When Cs2BaNpO5 (Immm, no. 71) is calculated with r2SCAN+U, the modulus of the barium nuclear quadrupole coupling e²Qq/h is 89.7 MHz and the highest ν_NQR(Ba) is 45.6 MHz.
When Sr6PdBi2 (P-62m, no. 189) is calculated with r2SCAN+rVV10, the modulus of the bismuth nuclear quadrupole coupling e²Qq/h is 10.7 MHz and the highest ν_NQR(Bi) is 1.78 MHz.